Calculated properties

crystal; symmetry; method; heat of formation [eV atom⁻¹]
LaPrMo4Si4C2; I4/mmm, No. 139; DFT-PBEsol; -0.5